First-principles data

[MACE-MPA-0 (machine-learned potential)] TiZrCN (space group R3m), neutral Ti vacancy, 28-atom cell, from the pure elements: formation enthalpy = 5.57 eV
[LDA] Ge4Sb4S5Te5 (space group P1), Cl substituting for S (site 4 of 5), 1 in 10 (remark: doubtful: it includes the strain energy of another functional's geometry): substitution energy E_sub = -0.13 eV
[HISS] In1 Rh4 Sn6 (space group I-42m): computed E_g = 0.00 eV
[r²SCAN+D3(BJ)] S5 Se3 Sn2 V2 (space group Pm): cell length a = 6.358 Å, b lattice parameter = 3.512 Å, c-axis length = 11.63 Å
[HSE] Pd2 Zn2 Zr1, film with its surfaces parallel to the (100) planes, about 11 Å thick, orientation given in the ordered crystal's axes, with gold in place of the outermost palladium: computed E_g = 0.00 eV
[r²SCAN] Ca3 Pd2 (space group R-3), neutral Ca monovacancy (4-fold site), 30-atom host supercell: mean density of states in a window of roughly ±0.4 eV centred on E_F = 0.414 states/eV per atom
[GGA-PBEsol] Pt2NiCu3, (001) film, about 11 Å thick (on the ordered crystal's own axes), with Fe for the outermost Cu: maximum local spin moment = 3.184 Bohr magnetons
[GGA-PBEsol] C1 Nb1 Sn1 Ti1 (space group P-6m2): mean density of states in a window of roughly ±0.4 eV centred on E_F = 0.523 states/eV per atom